crystal	space group	case	theory	remark	result
gas-phase reaction HfCl(NH2)3 → Hf(NH2)3 + Cl	-	-	ωB97M-V//PBE0-D3(BJ)	not checked against measurements	bond dissociation enthalpy (BDE) at 298 K 535.0 kJ mol⁻¹; ΔrG (298 K, 1 bar) 495 kJ mol⁻¹; ΔrG (500 K, 1 bar) 468 kJ mol⁻¹; ΔrG (700 K, 1 bar) 441 kJ mol⁻¹
iridium	No. 225	hydrogen interstitial at the 60-degree dislocation with a 1/2⟨110⟩ Burgers vector, 1/2⟨110⟩(111) slip system, dislocation line along ⟨110⟩, one defect every 8.1 Å along the dislocation	RPBE on PBEsol geometries	the same calculation in r2SCAN missed its lab check in other metals	segregation energy to the dislocation, sign chosen so that positive means attraction 0.53 eV
AlAu	No. 11	Al-rich by 0.2 at.%, β = 92°	PBEsol + transition-state theory with r²SCAN vibrations	the same calculation in r2SCAN missed its lab check on diffusion in compounds; a lower path may exist	Arrhenius activation energy at 300 °C of the net-transport (not tracer) diffusivity of whole formula units (across (001)) 1.82 eV; log10 of the net-transport (not tracer) diffusivity of whole formula units in cm²/s at 100 °C (across (001)) -27.0; log10 of the net-transport (not tracer) diffusivity of whole formula units in cm²/s at 300 °C (across (001)) -19.0; log10 of the net-transport (not tracer) diffusivity of whole formula units in cm²/s at 400 °C (across (001)) -16.4
amorphous In2O3	-	In atom (bonded to 4 O; to 5 O without the defect; 2.62 Å from the defect) at an O vacancy (charge +2; the missing O was bonded to 3 In; nearest metals In at 2.4 Å, In at 2.6 Å, In at 2.8 Å, In at 3.8 Å and In at 3.9 Å)	HSE06 on r²SCAN geometries	such values missed their lab check, which had only other elements; a learned potential made the glass	¹¹⁵In nuclear quadrupole coupling constant (C_Q) 267 MHz